Within PBEsol, Co4NiIn5 (space group P4/mmm, #123) is found to have a second-order elastic constant C13 of 125.2 GPa, a second-order elastic constant C33 of 193.3 GPa, a second-order elastic constant C44 of 86.78 GPa, a largest local magnetic moment (spin contribution) of 0.642 μB, a Poisson's ratio (Voigt–Reuss–Hill average) of 0.325 and a longitudinal sound velocity v_l (polycrystalline) of 4.753 km s⁻¹. Within PBEsol, vanadium on the Os site in K2OsBr6 (dipotassium hexabromoosmate) (space group I4/m, #87) (1 out of 4) is found to have a density of states N(E) averaged over approximately E_F ± 0.4 eV of 0.459 states/eV per atom, a degree of spin polarisation around E_F of -33.56 %, a total magnetic moment per cell of 7.474 μB and a largest local magnetic moment (spin contribution) of 1.293 μB. Y3PtAu2In3 (space group P-62m, #189) was studied in r²SCAN, where its a-axis length equals 7.733 angstrom, its c equals 3.890 angstrom, its volumetric mass density equals 9.893 g cm⁻³, its mean distance to the closest neighbouring atom equals 2.903 angstrom and its shortest nearest-neighbor distance equals 2.779 angstrom. Within r²SCAN+D3(BJ)-ATM, a sheet of HfTaSe2Te2 (space group C2/m, #12) (2-layer stack) is found to have a workfunction of 4.51 eV. A sheet of SnGeS2Se2 (space group P21/m) (4 layers) was studied in HSE06, where its valence band maximum below the vacuum level equals 6.35 eV. Within r²SCAN, CoNi3Cu2 (space group P-3m1, #164) is found to have a V/N of 10.9 Å^3/atom. the Co4Pd3(100) surface (space group Immm, #71) (6.5 Å thick film) was studied in r²SCAN, where its net magnetic moment μ equals 1.23 μB per atom. Within HSE03, a neutral H interstitial in Ca6ZrSe8 (space group Fm-3m, #225) (30-atom simulation cell) is found to have a calculated maximum gap around the Fermi energy of 2.382 eV and a calculated HOMO-LUMO gap of 0.000 eV. the Al5Si(10-10) surface (space group P-62m, #189) (16.9 Å thick film) was studied in PBEsol, where its density of states N(E) averaged over approximately E_F ± 0.2 eV equals 0.429 states/eV per atom. Within EAM (force field), Ta4Cu3 (space group P6/mmm, #191) is found to have a VRH shear modulus G of 25.73 GPa, an E_Hill of 72.18 GPa, a second-order elastic constant C11 of 209.8 GPa, a second-order elastic constant C12 of 106.8 GPa, a second-order elastic constant C13 of 61.37 GPa and a second-order elastic constant C33 of 230.8 GPa. Within SevenNet-l3i5 (machine-learned potential), a neutral Fe vacancy (site 1 of 2) in Tl2Fe3S4 (space group C2/m, #12) (36-site supercell, all Δμ = 0 relative to the elemental phases) is found to have an E_form of 0.57 eV. Within DD-RSH-CAM, Ga on the Zn site in PdZnF6 (space group R-3, #148) (1 out of 4) is found to have a calculated maximum gap around the Fermi energy of 3.241 eV, a calculated HOMO-LUMO gap of 0.000 eV, a total magnetic moment per cell of 1 μB and a largest local magnetic moment (spin contribution) of 0.342 μB.